Computed values

1. AsP3 in Cm, monoclinic, 600 K: r²SCAN+rVV10 lattice thermal conductivity κ_L of an individual 100 nm crystallite along the a axis 2.7 W m-1 K-1, single-grain lattice thermal conductivity κ_l (b axis, 100 nm grain) 14 W m-1 K-1, c-axis κ_ph within one 100 nm crystallite 7.9 W m-1 K-1
2. Ga2AlSb3 in I-4m2, at 300 K: r²SCAN+rVV10 lattice thermal conductivity κ_L of an individual 100 nm crystallite along the a axis 9.6 W m-1 K-1, single-grain lattice thermal conductivity κ_l (b axis, 100 nm grain) 9.6 W m-1 K-1, c-axis κ_ph within one 100 nm crystallite 5.7 W m-1 K-1